Computed values

PET-OMAD-S (machine-learned potential) predicts that TiWAl6 [P4/mmm] (remark: without LO-TO splitting) has a highest zone-center phonon of 365 cm-1.
PET-MAD-S 1.6 (machine-learned potential) gives Ga4Al2As5Sb [Pm] (remark: without LO-TO splitting) a highest zone-center phonon of 369 cm-1.
PET-OMat-S (machine-learned potential) gives Ti3W2VN6 [Amm2] (remark: without LO-TO splitting) a highest zone-center phonon of 668 cm-1.
PET-MAD-S 1.6 (machine-learned potential) predicts that BaMg2Pb [P4/mmm] (remark: without LO-TO splitting) has a highest zone-center phonon of 204 cm-1.